Task: estimate the GGA-PBEsol result for AlGa₇P₂Sb₆ (R3m).
Answer: enthalpy of formation -0.14 eV per atom

Task: estimate the PET-OMAD-S+D3(BJ) (machine-learned potential) result for Al₄As₃In₂P₃ (P3m1).
Answer: enthalpy of formation -0.32 eV per atom